rhombohedral NaLuS2 in #166 by DFT (r2SCAN) → calculated band gap 2.7 eV
hexagonal Ta2MoN3(11-20) slab in #187, thickness t = 5.8 Å by hybrid DFT (HSE06) → calculated band gap 0.0 eV